formula & symmetry & measured & theory & net moment [μB/atom] \\
\hline
Co & Fm-3m & saturation moment per atom = 1.8 μB (fcc) & GGA-PBEsol & 1.6 \\